* slab model of the orthorhombic Pca21 ZrO2 (011) surface (free-standing, 6 cation layers), polar axis c, with 1 × (OH⁻ added on the positive face and H⁺ added on the negative face) per 38 Å² cell: one-shot HSE06 on r²SCAN+rVV10 orbitals and geometries (remark: not checked against measurements; rough, as the bare film leaves this phase) E_ads per charge pair put on the faces of the bare film by taking up H2O (negative if favourable) -0.372 eV
* near-interface N dangling bond back-bonded to two Si and one Ga for Si3N4 on polar GaN faces, 1.1 Å into the amorphous Si3N4 from interface 1, the Ga face, (0001), of GaN against Si3N4, total charge 0, reaction: N-H + H′2 → N-H′ + HH′: RPBE (remark: one path at one site in one model; not checked against measurements) forward energy barrier 2.89 eV, barrier height for the reverse reaction 2.89 eV, reaction energy, ΔE 0.00 eV
* amorphous In-Ga-Zn oxide (In:Ga:Zn = 5:1:3), Zn atom (bonded to 4 O; 2.36 Å from the defect) at interstitial H (charge -1; as a hydroxyl; nearest metals Zn at 2.4 Å, Zn at 2.4 Å, In at 2.7 Å, In at 2.7 Å and Ga at 2.7 Å): HSE06 on r²SCAN geometries (remark: such values missed their lab check; a learned potential made the glass; it may ionize in a larger cell; metals trap two of the electrons, and in HSE06 such forms are almost never as stable as charge +1) C_Q(⁶⁷Zn) -26.4 MHz
* As4CaRh6 (space group P-6m2), r2SCAN structure: GGA-PBEsol ballistic-limit conductance per cross-sectional area, current crossing the (0001) plane 0.402 ×10¹⁵ S/m², ballistic-limit conductance per cross-sectional area, current crossing the (10-10) plane 0.386 ×10¹⁵ S/m², ballistic-limit conductance per cross-sectional area, current crossing the (11-20) plane 0.396 ×10¹⁵ S/m², ballistic-limit conductance per cross-sectional area, current crossing the (10-11) plane 0.391 ×10¹⁵ S/m²
* the gas-phase dissociative electron attachment e⁻ + IrCp(C4H6) → Ir(C4H6)⁻ + Cp, ligand: butadiene: B2GP-PLYP-D3(BJ)//ωB97X-D3(BJ) (remark: not checked against measurements) thermochemical reaction threshold ΔE(0 K) 4.55 eV
* aqueous reaction between the OH⁻ anion and Si(OH)3-F that breaks the Si–F bond, 3 further explicit waters, etchant at 1 mol/L, associative path: r²SCAN-D4/SMD//B3LYP-D4 (remark: this method missed its lab check; the change with temperature is unreliable) log10 of the reaction rate per bond in 1/s from the Eyring equation at 80 °C with 1 M etchant 6.0
* gas-phase dissociative electron attachment e⁻ + InMeEt → InEt⁻ + CH3: CCSD(T)//ωB97X-D3(BJ) (remark: not checked against measurements) thermochemical reaction threshold ΔE(0 K) 0.88 eV
* the gas-phase dissociative electron attachment e⁻ + SeHEt → SeH + C2H5⁻: ωB97M-V//ωB97X-D3(BJ) (remark: not checked against measurements) thermochemical reaction threshold ΔE(0 K) 2.82 eV
* HfN (space group Fm-3m), one O atom captured by the N monovacancy, O next to 6 Hf, including the vacancy's formation, O taken from H2O with release of H2, removed N referred to the pure element: RPBE on rescaled r²SCAN geometries (remark: not checked against measurements) solution energy E_sol excluding zero-point energy 1.42 eV, solution energy with zero-point vibrational energy (ZPVE) evaluated at the r2SCAN level 1.19 eV
* amorphous In-Ga-Zn oxide (In:Ga:Zn = 1:3:2), Zn atom (bonded to 4 O at 1.92 to 2.03 Å), defect-free, quenched sample 5: r²SCAN with semicore states (remark: such values missed their lab check; a learned potential made the glass) C_Q(⁶⁷Zn) -15.8 MHz
* intermediate in the aqueous cleavage of the Si-H bond of Si(OSiH3)(SiH3)(OH)-H (a cluster model of silicon with oxygen) by water, 3 further explicit waters, in pure water, associative path; at this point: adduct: B3LYP-D4/C-PCM d(Si–H) for the bond to the leaving group 1.497 angstrom
* ZrAl3 (space group I4/mmm), (101) surface, outer planes as cut: Al/Al/Al/Zr at depths of 0.0/0.5/1.0/1.5 Å, axes: 4.0 × 4.0 × 17.3 Å: rev-vdW-DF2 (remark: not checked against measurements) vacuum work function 4.69 eV; vs experiment: ZrAl3 (phase not stated): work function = 3.31 eV (1400 K, approximate)
* a-Al2O3 between two TiN(001) contacts (5.2 extra O/nm²), added O atom (bonded to 1 Al at 1.87 Å and 2 Ti at 1.88 to 2.10 Å; 2.1 Å into the amorphous Al2O3 from the electrode's outer plane) at interstitial O (2.1 Å into the amorphous Al2O3 from the electrode's outer plane) in a stack: r²SCAN (remark: one small model of the interface; the stack has a lower, rebuilt form; includes a wider rearrangement of the stack; atoms move off their sites) Bader atomic charge Q_B(O) in the electronic ground state -1.40 e, on-site electron population difference, core-hole state minus ground state, in bands within ~1 eV of E_F 0.00
* CF2 on α-cristobalite SiO2(101) with 4.9 single silanols per nm², coverage 0.61 per nm², reacted: CHOF2 (with OH from the surface, on Si): r²SCAN+rVV10 (remark: this method missed its lab check; other products may be lower) reactive adsorption energy from the gas (negative if exothermic) -1.65 eV
* 4H-CSi (space group P63mc), C-C pair (C_i–C_i), 4H polytype, charge +1, spin 1/2, about Cs symmetry, nucleus: Si with 5 C at 1.78 to 2.06 Å and 2 Si at 2.64 Å, 1.78 Å from the atom with the most spin: DD-PBE0 on HSE06 geometries (remark: the isotropic part lacks core polarization) isotropic part of the ²⁹Si hyperfine tensor -61.2 MHz, silicon-29 dipolar hyperfine coupling constant (A∥ − A_iso)/2 -14.3 MHz
* alpha-Al2O3 (space group R-3c), C-C pair (C_Al–C_Al), charge +2, Ci symmetry: r²SCAN mean C–O bond length over 2 bonds for the other of the two C atoms in the defect 1.289 angstrom, average distance between one of the two defect C atoms and 2 neighboring O atoms 1.289 angstrom, total spin magnetic moment 0 μB